{"formula": "GaPt₂Cr", "sg": "P4/mmm, #123", "xc": "AM05", "computed energy gap [eV]": 0.00}
{"formula": "Pd₈Co₄Fe", "sg": "C2/m, #12", "case": "external pressure of 8 GPa", "xc": "HISS", "computed energy gap [eV]": 0.00}
{"formula": "CdGeS₂", "sg": "P4/mmm, #123", "xc": "DFT (r2SCAN)", "computed energy gap [eV]": 0.00}
{"formula": "Cd3In", "sg": "Pm-3m", "case": "+2.4% biaxial strain in the (001) plane, other dimensions held", "xc": "hybrid DFT (HSE06)", "computed energy gap [eV]": 0.00}